[HSE06 hybrid DFT] Y2Mn3Sb3O14 in C2/m: computed direct gap Eg^dir = 2.98 eV, computed energy gap including spin-orbit interaction = 2.81 eV
[HSE06 hybrid DFT] Na₃NdPm₂Te₆ in C2/m (remark: 4f levels left out): computed direct gap Eg^dir = 2.28 eV, computed energy gap including spin-orbit interaction = 1.42 eV, computed minimum direct band gap with spin-orbit coupling = 2.15 eV
[HSE06 hybrid DFT] MoTeSe in R3m: computed direct gap Eg^dir = 1.70 eV, computed energy gap including spin-orbit interaction = 1.14 eV, computed minimum direct band gap with spin-orbit coupling = 1.51 eV
[HSE06 hybrid DFT] LaN₂Nd in R-3m (remark: 4f levels left out): computed direct gap Eg^dir = 0.77 eV
[HSE06 hybrid DFT] F₈HgLi₂Pd in Cmmm: computed direct gap Eg^dir = 3.35 eV, computed energy gap including spin-orbit interaction = 3.15 eV, computed minimum direct band gap with spin-orbit coupling = 3.29 eV
[GW (G0W0@r²SCAN)] Zn5SeS4 in I-4m2: computed direct gap Eg^dir = 3.36 eV, QP renormalization factor Z_VBM = 0.79, quasiparticle weight at the conduction band minimum = 0.81, computed energy gap including spin-orbit interaction = 3.30 eV, computed minimum direct band gap with spin-orbit coupling = 3.30 eV
[HSE06 hybrid DFT] O₄PmPr in Cm (remark: 4f levels left out): computed direct gap Eg^dir = 5.47 eV
[HSE06 hybrid DFT] Cl₆FrRu in R-3m: computed direct gap Eg^dir = 1.60 eV